{"formula": "Fe12CoNi3", "sg": "Pm-3m", "xc": "DFT (PBEsol)", "volume per atom [Å3/atom]": 11.1}
{"formula": "NbMo2Al8", "case": "(100) slab, ≈14-Å-thick layer, indices in the ordered crystal's lattice basis", "xc": "hybrid DFT (HSE06)", "density of states N(E) averaged over approximately EF ± 0.2 eV [states/eV per atom]": 0.213}
{"formula": "NaAl2TaO6", "sg": "R-3", "xc": "DFT (r2SCAN)", "remark": "doubtful: it includes the strain energy of another functional's geometry", "ΔHf [eV per atom]": -2.91}
{"formula": "Gd3CuO6", "sg": "P-1", "xc": "DFT (PBEsol)", "lattice constant a [Å]": 3.663, "cell length b [Å]": 5.416, "c-axis lattice parameter [Å]": 6.764, "crystallographic density Dx [g cm⁻³]": 8.013, "mean NN distance [Å]": 2.038, "smallest interatomic separation [Å]": 1.831}
{"formula": "Al2Si2O7", "sg": "P21/c", "xc": "DFT (PBEsol)", "bulk modulus [GPa]": 139}
{"formula": "Li2TeCl6", "sg": "P-31m", "xc": "SevenNet-0+D3(BJ) (machine-learned potential)", "remark": "without LO-TO splitting", "maximum zone-center phonon frequency (no LO-TO splitting) [cm-1]": 318}
{"formula": "Ir4ZnSn7", "sg": "Immm", "case": "close pair", "xc": "DFT (r2SCAN)", "remark": "doubtful", "pair binding energy (negative = bound) [eV]": 0.215}
{"formula": "AlB2", "case": "(10-11) slab, around 10 angstroms thick, outermost aluminum swapped out for titanium", "xc": "DFT (r2SCAN)", "electron work function [eV]": 4.21}